{"formula": "hcp Co", "xc": "optB88-vdW", "density of states within about 0.4 eV of the Fermi level [states/eV per atom]": 1.022, "spin polarisation near the Fermi level [%]": -38.89, "largest spin moment on one atom [μB]": 1.546, "observed": "ordered moment 1.72 μB (for Co, 0 K, neutron diffraction)"}